Computed values

Formula & Space group & System & Theory & Result \\
\hline
GeS2 & #122 & (110) plane strained biaxially by -1.2% & r2SCAN & strain-induced change in total energy 1.044 meV atom⁻¹; average in-plane normal stress (+ tensile, − compressive) -0.580 GPa \\
wurtzite AlAs & P63mc & -3.6% uniaxial strain along [0001] & SG4 & strain-induced change in total energy 12.15 meV atom⁻¹; applied uniaxial stress (σ > 0 for tension) -4.674 GPa \\
K3InBr4 & #139 & (001) plane strained biaxially by +2.4% & LDA & strain-induced change in total energy 6.201 meV atom⁻¹; average in-plane normal stress (+ tensile, − compressive) 1.178 GPa \\
wurtzite BeO & - & (10-10) plane strained biaxially by +2% & r2SCAN & strain-induced change in total energy 8.572 meV atom⁻¹; average in-plane normal stress (+ tensile, − compressive) 9.728 GPa \\
HfSn2S5Se & Cm & -3% uniaxial strain along [001] & rVV10 & strain-induced change in total energy 2.499 meV atom⁻¹; applied uniaxial stress (σ > 0 for tension) -1.198 GPa \\
ordered Si0.5Ge0.25Sn0.25 & #42 & +1.5% [001] uniaxial strain & GFN1-xTB (tight binding) & strain-induced change in total energy 0.942 meV atom⁻¹; applied uniaxial stress (σ > 0 for tension) 0.795 GPa \\
ordered Ba0.25Ca0.75S & #65 & +1.5% shear deformation between [001] and [100] & r2SCAN & strain-induced change in total energy 0.889 meV atom⁻¹; shear stress 0.741 GPa \\
CsHF & #12 & -1.5% [100] uniaxial strain & PBEsol & strain-induced change in total energy 0.644 meV atom⁻¹; applied uniaxial stress (σ > 0 for tension) -0.615 GPa \\